Computed values

- GB diffusion of N in fcc Rh, Σ9 (114)[1-10] symmetric tilt boundary: r²SCAN (remark: this method missed its lab check) total activation energy for diffusion along [1-10] 1.08 eV, total activation energy for diffusion along [22-1] 1.98 eV, minimum activation energy over directions, referenced to bulk diffusion -0.16 eV, Ea,gb(min) − Ea,bulk + ΔE_seg -1.40 eV
- N diffusion along the Σ11 (332)[1-10] symmetric tilt grain boundary in bcc Ta: r²SCAN (remark: this method missed its lab check) total activation energy for diffusion along [1-10] 2.29 eV, total activation energy for diffusion along [11-3] 2.11 eV, minimum activation energy over directions, referenced to bulk diffusion 0.57 eV, Ea,gb(min) − Ea,bulk + ΔE_seg 0.08 eV